{"formula": "a-Ga-Zn-O (cation ratio Ga:Zn = 1:2)", "case": "Ga atom (bonded to 4 O; to 5 O without the defect; 3.87 Å from the defect) at an O vacancy holding one H (charge -1; as H on metal; the missing O was bonded to 2 Ga and 1 Zn; nearest metals Ga at 1.6 Å, Ga at 1.7 Å, Zn at 2.1 Å, Zn at 2.6 Å and Zn at 3.5 Å)", "xc": "LAK on r2SCAN geometries", "remark": "such values missed their lab check; a learned potential made the glass; metals trap two of the electrons, and in HSE06 such forms are almost never as stable as charge +1", "nuclear quadrupole coupling constant C_Q of ⁷¹Ga [MHz]": 27.4}
{"formula": "LiSn", "sg": "P2/m", "case": "r2SCAN structure, axes b < a < c", "xc": "r2SCAN+SOC + Boltzmann transport with a constant relaxation time", "remark": "the same calculation in r2SCAN missed its lab check on Hall coefficients for a constant mean free path; so anisotropic that a polycrystal's value can lie far from the mean", "ordinary ⟨R_H⟩ (295 K, B → 0, orientation average) [×10⁻¹⁰ m³/C]": 0.639}
{"formula": "amorphous mixed oxide of indium, gallium and zinc in the atomic proportions 4:1:1", "case": "O atom (bonded to 4 In; 3.39 Å from the defect) at interstitial H (charge -1; as H on metal; nearest metals In at 1.9 Å, In at 2.0 Å, Ga at 2.8 Å, In at 3.0 Å and In at 3.1 Å)", "xc": "r²SCAN", "remark": "such values missed their lab check; a learned potential made the glass; usually not the lowest form at this charge", "¹⁷O quadrupolar coupling constant C_Q [MHz]": 2.05, "quadrupolar asymmetry parameter η_Q": 0.53}
{"formula": "gaseous PtCl4⁺", "case": "doublet, rearranged, cation of: platinum tetrachloride", "xc": "ωB97X-D3(BJ)", "remark": "a ground state's spin is unsure", "stockholder (Hirshfeld) charge on Pt [e]": 0.51, "least positive Hirshfeld partial charge among the chlorine atoms [e]": -0.03, "highest q_Hirshfeld among the Cl atoms [e]": 0.23, "net Hirshfeld spin population at the Pt site": 0.51, "lowest Hirshfeld atomic spin density among the Cl atoms": 0.00, "max. Hirshfeld spin on any one Cl atom": 0.44}
{"formula": "alpha-Si3N4", "case": "Au_Si, Wyckoff position 6c, coordinated by 4 N at an average distance of 1.74 Å", "xc": "G0W0@r2SCAN + r2SCAN relaxation energies", "remark": "spin-orbit coupling matters here, and is left out; less sure for a partly filled d or f shell; the host's gap may be too narrow; not converged with the cell's size; not checked against measurements", "transition level ε(+/0) measured from the VBM [eV]": 0.94}
{"formula": "CuAl2", "sg": "I4/mcm", "case": "B bound to the Cu vacancy", "xc": "r²SCAN", "remark": "not checked against measurements", "log10 of the vacancy-to-host-atom ratio at which half of the boron is trapped at 100 °C": -9.7, "log10 of the vacancy-to-host-atom ratio at which half of the boron is trapped at 400 °C": -5.7, "log10 of the vacancy-to-host-atom ratio at which half of the boron is trapped at 800 °C": -3.8}
{"formula": "surface dissociation step SiFI* + * → SiF* + I* on Co/Si-terminated CoSi(100)", "xc": "rev-vdW-DF2", "remark": "this method missed its lab check; the top lies below the separated reactants or products", "E_a from the adsorbed reactant [eV]": 0.23}
{"formula": "OH-terminated amorphous SiO2 (4.1 OH nm⁻²)", "case": "HfCl4 adsorbed on a full inhibitor layer of methanesulfonic acid (bound by MeSO3H + OH* → CH3SO3* + H2O; 3.4 per nm²), simulation cell cross-section 1.45 nm²", "xc": "transition-state theory on rev-vdW-DF2//r2SCAN+rVV10", "remark": "not checked against measurements; one patch of a glass that a learned potential made; the slab has a lower form; with estimated vibrations", "Arrhenius parameter E_a of molecular desorption at 250 °C [eV]": 0.95, "log10 of the rate constant for non-dissociative desorption in s⁻¹ at 150 °C": 7.4, "log10 of the rate constant for non-dissociative desorption in s⁻¹ at 250 °C": 9.6, "log10 of the rate constant for non-dissociative desorption in s⁻¹ at 350 °C": 11.0}
{"formula": "oxygen vacancy (V_O) close to the interface between amorphous HfO2 and amorphous InGaZnO4", "case": "4.1 Å from interface 2 in a-InGaZnO4, coordinated by 1 Ga and 3 In", "xc": "r²SCAN", "remark": "one site in one model; one charge is only metastable; the glass itself may hold the carrier; the same calculation in HSE06 missed its lab check", "thermodynamic transition level ε(+1/0) relative to the valence band maximum of amorphous InGaZnO4 [eV]": 1.66}
{"formula": "CaPd2Si2", "sg": "I4/mmm", "case": "structure optimized with r2SCAN", "xc": "r²SCAN", "mean Fermi velocity v_F [×10⁵ m/s]": 6.48}
{"formula": "β-Ga2O3", "case": "Ti_Ga-C_O complex, most stable geometry for each charge state", "xc": "HSE06", "remark": "not checked against measurements", "hydrostatic strain-induced shift in formation energy for charge state q = -1 at ΔV/V = -1.5%, with E_F at the valence band maximum [meV]": 163, "hydrostatic strain-induced shift in formation energy for charge state q = -1 at ΔV/V = +1.5%, with E_F at the valence band maximum [meV]": -162, "strain-induced shift in formation energy under -2% in-plane biaxial strain on (001), q = -1, E_F = E_VBM [meV]": 299, "strain-induced shift in formation energy under +2% in-plane biaxial strain on (001), q = -1, E_F = E_VBM [meV]": -399, "ΔE_f (q = -1, E_F = E_VBM) at -1% strain under uniaxial stress along [100] [meV]": 44, "ΔE_f (q = -1, E_F = E_VBM) at +1% strain under uniaxial stress along [100] [meV]": -44}
{"formula": "dissociation of adsorbed IrCl into adsorbed Ir and Cl on Ir(111) with 5.8 preadsorbed I atoms per nm²", "case": "cell cross-section 1.03 nm^2", "xc": "harmonic transition-state theory on rev-vdW-DF2", "remark": "this method missed its lab check on clean surfaces' barriers", "base-10 logarithm of the forward reaction rate constant in s⁻¹ at 200 °C": 7.5, "base-10 logarithm of the forward reaction rate constant in s⁻¹ at 300 °C": 8.4, "base-10 logarithm of the forward reaction rate constant in s⁻¹ at 400 °C": 9.0, "log₁₀(k_−1/s⁻¹), reverse step, per site with θ = 1 for each reacting adsorbate, T = 300 °C": 6.0}
{"formula": "wurtzite-structure AlN with 8.33% of its cation sites occupied by In", "case": "zero stress, one Al44In4N48 special quasirandom structure (SQS)", "xc": "LDA", "remark": "the same calculation in r2SCAN+rVV10 missed its lab check", "ε_∞ perpendicular to c": 4.66, "electronic contribution-only relative permittivity ε_∞,33, 3 ∥ c": 4.88}
{"formula": "monoclinic HfO2", "case": "Li_Hf, charge -3, atom: Hf with 7 O at 1.97 to 2.33 Å, 3.0 Å from the defect", "xc": "PBEsol ΔSCF on r2SCAN geometries", "remark": "such values missed their lab check, which had only other elements; the frozen core may make Hf's shifts 10 to 20% too large", "Hf 4f BE shift vs. pristine crystal [eV]": -0.83}
{"formula": "bare Ru(0001)", "case": "Hf atom (in C11H13Hf; bonded to H and 11 C, and to 2 Ru of the surface) of reacted HfCp2Me2 (split into C11H13Hf (on Ru) and CH3 (on Ru)), coverage 0.99 per nm²", "xc": "PBEsol ΔSCF on r2SCAN+rVV10 geometries", "remark": "not checked against measurements; other products may be lower; less sure for a transition metal in a compound", "core-level Hf 4f7/2 binding-energy shift (relative to Hf bonded to 12 C in gaseous HfCp2Me2, after adding the adsorbate-free surface's work function) [eV]": -0.20}
{"formula": "the gas-phase dissociative ionization e⁻ + AlF3(NHMe2) → AlF3⁺ + HNMe2 + 2 e⁻", "xc": "B2GP-PLYP-D3(BJ)//ωB97X-D3(BJ)", "remark": "not checked against measurements", "thermochemical threshold at 0 K [eV]": 16.34}
{"formula": "SiF2 adsorbate on NiSi2(111), Si-terminated", "xc": "detailed balance with unit sticking on RPBE//rev-vdW-DF2", "remark": "the same calculation in rev-vdW-DF2 missed its lab check on binding energies", "desorption rate constant at 200 °C, log10(k/s⁻¹)": 6.2, "desorption rate constant at 300 °C, log10(k/s⁻¹)": 8.0, "desorption rate constant at 400 °C, log10(k/s⁻¹)": 9.2}
{"formula": "a-In-Ga-O (cation ratio In:Ga = 1:5)", "case": "Ga atom (bonded to 5 O at 1.91 to 1.98 Å), defect-free quenched configuration #1", "xc": "HSE06 on r2SCAN geometries", "remark": "such values missed their lab check; a learned potential made the glass", "nuclear quadrupole coupling constant C_Q of ⁷¹Ga [MHz]": 15.3}
{"formula": "H_i in an a-HfO2 stack with TaN(001) electrodes on both sides", "case": "3.2 Å deep in the electrode from interface 1, areal density 8.0×10¹³ cm⁻²", "xc": "r²SCAN", "remark": "one site in one model; includes a wider rearrangement of the stack; not checked against measurements", "E_f at the electrode's E_F (H2 molecule reference) [eV]": 1.47}
{"formula": "gas-phase reaction Al(CH3)I2 → AlI2 + CH3", "xc": "ωB97M(2)//PBE0-D3(BJ)", "remark": "not checked against measurements", "enthalpy of reaction at 298 K [kJ/mol]": 338.5}
{"formula": "amorphous InGaZnO4 of low density (5.24 g/cm³)", "case": "O atom (bonded to 2 In and 2 Ga at 2.02 to 2.24 Å), defect-free, quenched sample 3", "xc": "HSE06 on r2SCAN geometries", "remark": "such values missed their lab check; a learned potential made the glass", "¹⁷O quadrupolar coupling constant C_Q [MHz]": -3.23}
{"formula": "amorphous mixed oxide of indium, gallium and zinc in the atomic proportions 1:4:1", "case": "Zn atom (bonded to 5 O; 2.92 Å from the defect) at an O vacancy holding one H (charge +1; as H on metal; the missing O was bonded to 3 Ga; nearest metals Ga at 1.8 Å, Ga at 2.0 Å, Ga at 2.2 Å, Ga at 3.1 Å and Zn at 3.1 Å)", "xc": "HSE06 on r2SCAN geometries", "remark": "such values missed their lab check; a learned potential made the glass", "⁶⁷Zn quadrupolar coupling constant C_Q [MHz]": -15.7}
{"formula": "gaseous BCl(NMe3)", "case": "name: chloro(trimethylamine)boron", "xc": "binary-encounter-Bethe (BEB) theory on Hartree-Fock orbitals with an ωB97M-V threshold", "remark": "not checked against measurements", "⟨σ_ion v⟩ for Maxwellian electrons at kT_e = 2 eV [m³/s]": 1.3e-15, "⟨σ_ion v⟩ for Maxwellian electrons at kT_e = 3 eV [m³/s]": 6.1e-15, "⟨σ_ion v⟩ for Maxwellian electrons at kT_e = 5 eV [m³/s]": 2.8e-14, "⟨σ_ion v⟩ for Maxwellian electrons at kT_e = 10 eV [m³/s]": 1.2e-13}
{"formula": "CH3CH(CH3)NCCH2* dissociation into CH3CH(CH3)N* and CH2C* on the Al/Ni-terminated NiAl(110) surface", "xc": "harmonic transition-state theory on r2SCAN+rVV10//rev-vdW-DF2", "remark": "the same calculation in rev-vdW-DF2 missed its lab check on barriers", "base-10 logarithm of the forward reaction rate constant in s⁻¹ at 200 °C": 2.7, "base-10 logarithm of the forward reaction rate constant in s⁻¹ at 300 °C": 4.5, "base-10 logarithm of the forward reaction rate constant in s⁻¹ at 400 °C": 5.7, "log₁₀(k_−1/s⁻¹), reverse step, per site with θ = 1 for each reacting adsorbate, T = 300 °C": 1.1, "log₁₀ of the surface reaction probability per collision from the gas phase at 300 °C": 0.0}